According to transition-state theory on PBE0-D3(BJ) with Lindemann falloff, the gas-phase reaction Al(CH3CH(CH2)CH3)2(Me-amd) → Al(CH3CH(CH2)CH2)(Me-amd) + CH3CH(CH3)CH3 (Me-amd: N,N'-dimethylacetamidinate) (remark: the same calculation in ωB97M-V missed its lab check on main-group rates) has a log10 of the rate constant in s⁻¹ (300 °C, in 100 Pa of N2) of -8.3. According to vdW-DF2, AlEt3 adsorbed on Ir(111), with a quarter layer of O in fcc hollows (2×2) (molecular adsorbate, areal density 0.98 nm⁻²) (remark: not checked against measurements; counts from the monomer, though the vapour can be largely dimers; at best metastable, as a reacted form is lower in r2SCAN+rVV10) has an adsorption energy (negative if bound) of -1.52 eV. According to r²SCAN, an O atom (of a hydroxyl; neighbours In at 2.15 Å (which has 5 O), In at 2.22 Å (7 O); H at 0.980 Å; 0.98 Å from the defect) at interstitial H (charge -1; as a hydroxyl; nearest metals Zn at 2.4 Å, In at 2.7 Å, In at 2.8 Å, Ga at 2.9 Å and In at 3.1 Å) in amorphous In-Ga-Zn-O (In:Ga:Zn = 2:2:1) (remark: such values missed their lab check; a learned potential made the glass; metals trap two of the electrons, and in HSE06 such forms are almost never as stable as charge +1; the sign means little, as η is near 1) has a quadrupole coupling C_Q of ¹⁷O of -5.20 MHz and a field-gradient asymmetry η of 0.89. At the harmonic transition-state theory on rev-vdW-DF2 level, the reaction SiI* + H* → HI* + Si* on Si-terminated tetragonal WSi2(112) (remark: this method missed its lab check on barriers; only an estimate, as no saddle converged) shows a log10 of the forward rate constant in s⁻¹ (200 °C, per site at unit coverages) of -0.2, a log10 of the forward rate constant in s⁻¹ (300 °C, per site at unit coverages) of 2.4, a log10 of the forward rate constant in s⁻¹ (400 °C, per site at unit coverages) of 4.2 and a log10 of the backward rate constant in s⁻¹ (300 °C, per site at unit coverages) of 12.5. At the r²SCAN level, a nitrogen–chlorine defect pair (N_{O}–Cl_{O}) in monoclinic zirconia (P21/c, monoclinic) (charge state +3, 3-fold coordinated O site, C1 symmetry) shows a bond length N-O (at the defect) of 1.384 Å and a net spin moment of 1 μB. According to r2SCAN + dilute-defect thermodynamics, Al3Ni5 (Cmmm, orthorhombic) (0.2 atomic percent excess nickel, in the setting with a shorter than b) (remark: this method missed its lab check on diffusion in compounds; a lower path may exist) has an effective activation energy at 300 °C of diffusion by the Al vacancy, formation plus migration (along a) of 3.75 eV, an effective activation energy at 300 °C of diffusion by the Al antisite-vacancy pair, formation plus migration (along a) of 4.39 eV, an effective activation energy at 300 °C of diffusion by the divacancy, formation plus migration (along a) of 3.97 eV and an effective activation energy at 300 °C of diffusion by the Al interstitial, formation plus migration (along a) of 5.42 eV. At the r²SCAN level, an O vacancy holding two H in amorphous Ga-Zn oxide (Ga:Zn = 2:1) (mean over sites, Fermi level at the conduction band minimum, against ½O2 and ½H2) (remark: a learned potential made the glass; not checked against measurements) shows a formation energy (charge +2) of 3.85 eV and a formation energy (charge 0) of 4.20 eV. According to r2SCAN+rVV10, RuO4(ads) on TiN(111) with oxygen termination (1 ML, next nitrogen sites) and an H:O ratio of 1:3 in the terminating layer, H being bound to O (molecular adsorbate, areal density 1.08 nm⁻²) (remark: partly dissociated, with a bond stretched by over 18%; an idealized termination; a bond of the surface opens) has a deformation energy of the surface of 7.31 eV, a deformation energy of the adsorbate of 6.76 eV, an interaction energy of the deformed adsorbate and surface of -18.09 eV, a nonlocal dispersion term of the adsorption energy of -0.08 eV, a zero-point energy change on adsorption of 0.02 eV and a highest harmonic wavenumber of the adsorbate of 1011 cm-1. According to r²SCAN, an O atom (bonded to 1 In, 2 Ga and 1 Zn; 3.27 Å from the defect) at interstitial H (charge -1; as H on metal; nearest metals Ga at 1.5 Å, Zn at 2.7 Å, Ga at 2.8 Å, Ga at 3.0 Å and In at 3.0 Å) in a-InGaZnO4 at a low density of 5.24 g/cm³ (remark: not checked against measurements; a learned potential made the glass; usually not the lowest form at this charge; without the cell's charged background, about 0.2 eV higher per unit of positive charge; with the core hole its sign may differ) has an initial-state O 1s binding-energy shift (relative to its element's mean in the defect-free film) of -0.15 eV and an initial-state O 1s binding-energy shift (relative to the same atom without the defect) of 0.05 eV. At the rev-vdW-DF2 level, RuOF4* on Ru(0001) (remark: this method missed its lab check on binding energies) shows a harmonic free energy of adsorption at 10 Pa (200 °C) of -3.28 eV, a harmonic free energy of adsorption at 10 Pa (300 °C) of -3.00 eV and a harmonic free energy of adsorption at 10 Pa (400 °C) of -2.74 eV. According to RPBE//r2SCAN+rVV10, the reaction HBr(g) → HBr(surface, split or whole) on HBr-adsorbed β-Ga2O3(010) (rearranged, initially clean, 5.1 molecules/nm²) (A = 1.37 nm² per surface cell) (remark: not checked against measurements; a rebuilt layer, which a real surface needn't reach) has a mean reaction energy (from zero up to this coverage) of -1.32 eV and a mean reaction energy (from 2.9 per nm² up to this coverage) of -0.57 eV. According to B3LYP-D4/C-PCM, the third intermediate in the aqueous cleavage of the Si-O bond of SiF3-OSi(OH)3 (a cluster model of SiO2) by water (helped by NH3) (3 further explicit waters, etchant at 1 mol/L, associative path; at this point: adduct) has a Si-O distance (bond to the leaving group) of 1.717 Å. According to rev-vdW-DF2, Ru(tmm) adsorbed on Al-terminated RuAl(100) (tmm: trimethylenemethane) has a net Bader charge on the adsorbate of -1.61 e, a work function change on adsorption (one adsorbate per 1.07 nm²) of 0.32 eV and a highest harmonic wavenumber of the adsorbate of 3112 cm-1. According to PBEsol + defect scattering theory, a copper vacancy (V_{Cu}) in Al3Cu2 (P-3m1, trigonal) (remark: not checked against measurements) has a residual resistivity in the dilute limit (averaged over directions) of 3.83 μΩ cm per at.%. According to r2SCAN ΔSCF on r2SCAN+rVV10 geometries, a B atom (bonded to 4 H and B) of intact adsorbed B2H6 on clean NiSi(010) (Pnma setting, b the shortest axis) (at a coverage of 0.89/nm²) (remark: its lab check passed, but had no case like this; the thin slab distorts; the surface is metastable, as it has a lower form; at best metastable, as a reacted form is lower; a bond of the surface opens) has a core-level B 1s binding energy (from the Fermi level, calibrated to one measured line) of 189.09 eV. According to PBEsol on HSE06 geometries, a vacancy–boron defect pair (V_{Ge}–B_{Ge}) in germanium-I (at the measured lattice, charge 0, spin 1/2, about Cs symmetry, nucleus: Ge with 3 Ge at 2.47 to 2.54 Å, 3.61 Å from the atom with the most spin, mean of 2 alike) (remark: sensitive to the k-mesh; rough, as it's sensitive to the k-mesh; the isotropic part lacks core polarization) has an isotropic ⁷³Ge hyperfine coupling a of -22.9 MHz and an axial ⁷³Ge hyperfine coupling b (A∥ = a + 2b) of -0.82 MHz.